Relaxed structures from a DFT study of one Cd atom on free-standing monolayer 1T-HfSe2 with one Se vacancy in the upper face

They can include metastable forms and reference structures, such as a clean host or a free molecule. Learned potentials proposed many of the starting structures, and made any amorphous part.

A slab (CdHf16Se31), relaxed in r2SCAN+rVV10:
48
Lattice="15.019 0 0 -7.5095 13.0068 0 0 0 17" pbc="T T F"
Se 3.896 2.252 6.803
Se 11.119 2.252 6.804
Se 7.507 8.508 6.8
Se -0.002 2.147 6.895
Se -1.905 5.418 6.927
Se 1.9 5.417 6.924
Se -3.771 8.653 6.921
Se -0.003 8.672 6.883
Se 3.767 8.652 6.921
Se -5.653 11.936 6.893
Se -1.87 11.947 6.922
Se 1.863 11.948 6.926
Se 5.648 11.935 6.892
Se 7.507 2.19 6.978
Se 5.647 5.41 6.982
Se 9.366 5.41 6.977
Hf 2.089 1.207 8.209
Hf 12.926 1.208 8.211
Hf 7.508 10.595 8.207
Hf -0.002 4.363 8.431
Hf -3.734 10.827 8.428
Hf 3.729 10.826 8.427
Hf 5.685 1.074 8.532
Hf 9.328 1.074 8.532
Hf 3.769 4.39 8.533
Hf 11.244 4.391 8.532
Hf 5.592 7.548 8.531
Hf 9.422 7.547 8.53
Hf -1.866 7.597 8.468
Hf 1.86 7.597 8.47
Hf -0.002 10.823 8.467
Hf 7.507 4.338 8.612
Se 3.655 0.021 9.978
Se 11.361 0.02 9.978
Se 1.845 3.156 9.977
Se 13.171 3.156 9.98
Se -0.002 6.48 10.028
Se -1.9 9.769 10.023
Se 1.897 9.769 10.027
Se 5.697 9.831 9.974
Se 9.318 9.831 9.977
Se 5.611 3.241 10.095
Se 9.405 3.241 10.091
Se -3.734 6.517 10.116
Se 3.733 6.517 10.117
Se 7.508 6.529 10.093
Se -0.001 12.981 10.116
Cd 0.001 0.002 10.199

A slab (CdHf16Se31), relaxed in r2SCAN+rVV10:
48
Lattice="15.019 0 0 -7.5095 13.0068 0 0 0 17" pbc="T T F"
Cd -0.003 0.004 5.45
Se 3.915 2.263 8.192
Se 11.099 2.263 8.192
Se 7.507 8.485 8.191
Se -0.002 8.672 8.317
Se -0.002 2.087 8.403
Se 7.507 2.191 8.378
Se -1.89 5.422 8.351
Se 1.886 5.422 8.351
Se 5.649 5.41 8.378
Se 9.366 5.41 8.378
Se -3.761 8.662 8.351
Se 3.757 8.662 8.351
Se -1.873 11.932 8.351
Se 1.868 11.932 8.351
Se -5.705 11.965 8.402
Se 5.701 11.965 8.402
Hf 2.171 1.256 9.646
Hf 12.843 1.256 9.646
Hf 7.507 10.499 9.646
Hf 5.708 1.075 9.949
Hf 9.307 1.075 9.949
Hf -0.002 4.353 9.884
Hf 3.783 4.409 9.949
Hf 11.232 4.409 9.949
Hf 5.583 7.526 9.949
Hf 9.432 7.526 9.949
Hf -1.871 7.593 9.891
Hf 1.867 7.593 9.891
Hf -3.742 10.832 9.883
Hf -0.002 10.831 9.892
Hf 3.738 10.832 9.883
Hf 7.507 4.337 9.999
Se 3.682 0.036 11.394
Se 11.332 0.036 11.394
Se 1.871 3.175 11.394
Se 13.144 3.175 11.394
Se 5.696 9.8 11.394
Se 9.319 9.8 11.394
Se 5.622 3.248 11.499
Se 9.393 3.248 11.5
Se -3.741 6.514 11.55
Se -0.002 6.487 11.457
Se 3.737 6.514 11.55
Se 7.508 6.515 11.499
Se -1.895 9.765 11.457
Se 1.891 9.765 11.457
Se -0.002 12.99 11.55
